Simulation summary

When the reactant complex of the gas-phase insertion WCl5 + GeH2 → W(GeH2Cl)Cl4 (doublet) is calculated with ωB97X-D3(BJ), the W-Cl distance (bond that the reaction breaks) is 2.46 Å, the W-Cl Mayer bond order (bond that the reaction breaks) is 0.61, the W-Ge distance (bond that the reaction forms) is 3.15 Å, the W-Ge Mayer bond order (bond that the reaction forms) is 0.23, the Ge-Cl distance (bond that the reaction forms) is 2.36 Å and the Ge-Cl Mayer bond order (bond that the reaction forms) is 0.60.
We ran ωB97X-D3(BJ) on the product complex of the gas-phase abstraction WO2Cl2 + SiCl3 → WO2Cl + SiCl4 (doublet) and found that its W-Cl distance (bond that the reaction breaks) is 2.58 Å, its W-Cl Mayer bond order (bond that the reaction breaks) is 0.36, its Si-Cl distance (bond that the reaction forms) is 2.10 Å and its Si-Cl Mayer bond order (bond that the reaction forms) is 1.00.
When the reactant complex of the gas-phase ligand exchange WO(CH3)3Cl + Al(CH3)3 → WO(CH3)4 + Al(CH3)2Cl (singlet) is calculated with ωB97X-D3(BJ), the W-Cl distance (bond that the reaction breaks) is 2.27 Å, the W-Cl Mayer bond order (bond that the reaction breaks) is 1.16, the Al-C distance (bond that the reaction breaks) is 1.98 Å, the Al-C Mayer bond order (bond that the reaction breaks) is 0.98, the W-C distance (bond that the reaction forms) is 3.51 Å and the W-C Mayer bond order (bond that the reaction forms) is 0.08.
When the gas-phase protonolysis TS for WCl3F2 + HF → WCl2F3 + HCl (on the doublet potential energy surface) is calculated with ωB97X-D3(BJ), the W-Cl distance (breaking bond) is 2.55 Å, the W-Cl Mayer bond order (breaking bond) is 0.51, the H-F distance (breaking bond) is 1.29 Å, the H-F Mayer bond order (breaking bond) is 0.30, the W-F distance (forming bond) is 2.06 Å and the W-F Mayer bond order (forming bond) is 0.55.
We ran ωB97X-D3(BJ) on the gas-phase metathesis (C5H5)2WH2 + TiCl4 → (C5H5)2WHCl + TiHCl3 and found that its W-Cl distance (new bond in the first product) is 2.45 Å, its W-Cl Mayer bond order (new bond in the first product) is 0.83, its Hirshfeld charge on the W in the first product is 0.27 e, its Ti-H distance (new bond in the second product) is 1.65 Å, its Ti-H Mayer bond order (new bond in the second product) is 0.97 and its Hirshfeld charge on the Ti in the second product is 0.44 e.